| formula | symmetry | system | functional | energy of formation [eV/atom] | expt. |
|---|---|---|---|---|---|
| Na2O | P42/mnm | - | SevenNet-l3i5 (machine-learned potential) | -1.18 | Na2O (α, cubic): formation enthalpy -418 kJ/mol (298 K) |
| NbZrW2C4 | Imma | Imma configuration, 62% heteroatomic pairs | r²SCAN | -0.33 | - |